First-principles data

According to transition-state theory on HSE06-D3(BJ)//r2SCAN+rVV10, the reaction O-H* + MoO2Cl2 → O-MoO2Cl* + HCl at a full inhibitor layer of pivalic acid (bound by tBuCOOH + OH* → C5H9O2* + H2O; 2.8 per nm²), less one molecule per cell, on amorphous SiO₂ surface bearing 4.1 OH groups per nm² (surface cell area 1.45 nm², p = 10 Pa) (remark: not checked against measurements; one patch of a glass that a learned potential made; the slab has a lower form; with estimated vibrations) has a Arrhenius activation energy of the reaction from the adsorbed state (400 °C) of 0.82 eV, a log10 of the rate constant of the reaction from the adsorbed state in s⁻¹ (400 °C) of 7.1, a log10 of the reverse rate constant in s⁻¹ (400 °C) of 10.7 and a log10 of the reaction probability per collision (400 °C) of -5.1.